Crystal; Space group; Functional; Heat of formation [eV atom⁻¹]
ordered Mg0.2Hg0.8S; I-4m2, tetragonal; r²SCAN+rVV10; -0.48
Co13Mn8Sb8; I-4m2, tetragonal; r2SCAN; -0.15
AlGeTe; R-3m, rhombohedral; r²SCAN+D4; -0.33
RuPb2I6; P-31m, trigonal; r2SCAN; -0.48